DFT results

Within hybrid DFT (HSE06), a nearest-neighbor B_{Si}–V_{Si} pair in silicon-I (charge 0, spin 1/2, about Cs symmetry, nucleus: Si with 4 Si at 2.35 to 2.36 Å, 3.81 Å from the atom with the most spin, mean of 2 alike) is found to have an integrated spin magnetization in the atom's Voronoi volume of 0.036 electrons, a PAW-sphere s spin population of the atom of 0.003 electrons, a site-projected net spin of p character (PAW sphere) of 0.013 electrons and a d-orbital spin population in the atom's PAW sphere of 0.001 electrons. An unsupported 3.02-nm-thick nanosheet with (0001) faces, made of molybdenum phosphide (MoP) (space group P-6m2) (19-atomic-layer slab with two P-terminated surfaces) was studied in RPBE on rescaled r2SCAN geometries (remark: this method missed its lab check on elements' work functions), where its Φ equals 5.40 eV.